Ba2SnTe4 (No. 14)
functional: r²SCAN+rVV10
formation energy per atom: -1.30 eV atom⁻¹

CaInBi (Cmcm)
functional: r²SCAN+rVV10
interband contribution to ε_2 at 3 eV: 20
interband contribution to ε_2 at 5 eV: 6.1

TiFePtAl (F-43m)
functional: r2SCAN
average volume per atom: 13.9 Å³/atom

ScZnGa (P63mc)
functional: r2SCAN
remark: metallic, and in good metals electrons carry most of the heat
Pugh ratio (K/G): 1.24
longitudinal speed of sound: 5.74 km s⁻¹
transverse sound velocity: 3.58 km s⁻¹
mean acoustic wave velocity: 3.95 km s⁻¹
Debye temp.: 454 K
minimum lattice thermal conductivity κ_min: 1.1 W/m-K